Computed values

With r2SCAN+DMFT at 600 K, we obtain for Ca3AgO4 (Pm-3m) a magnetic-ion contribution to the states at the poorer edge of that gap of 0.00 %.
Calculations on LaNiO3 (R-3c) with r2SCAN+DMFT at 600 K yield a magnetic-ion contribution to the states at the poorer edge of that gap of 0.00 %.
Calculations on Cr3O8 (P-3) (double counting: following, bands: r2scan, kelvin: 600) with r2SCAN+DMFT at 600 K yield a magnetic-ion contribution to the states at the poorer edge of that gap of 0.00 %.
With PBEsol+DMFT at 600 K, we obtain for FeSiO4 (C2/c) (double counting: following, bands: pbesol, kelvin: 600) a magnetic-ion contribution to the states at the poorer edge of that gap of 45 %.
With PBEsol+DMFT at 600 K, we obtain for iron(II,III) oxide (Imma) (double counting: following, bands: pbesol, kelvin: 600) a magnetic-ion contribution to the states at the poorer edge of that gap of 72 %.
Calculations on BeNiAlO4 (Pnma) (double counting: following, bands: pbesol, kelvin: 600) with PBEsol+DMFT at 600 K yield a magnetic-ion contribution to the states at the poorer edge of that gap of 0.00 %.
With PBEsol+DMFT at 600 K, we obtain for layered perovskite Sr2MoO4 (I4/mmm) a magnetic-ion contribution to the states at the poorer edge of that gap of 0.00 %.
Calculations on Fe5O8 (P4_32_12) (double counting: following, bands: pbesol, kelvin: 600) with PBEsol+DMFT at 600 K yield a magnetic-ion contribution to the states at the poorer edge of that gap of 13 %.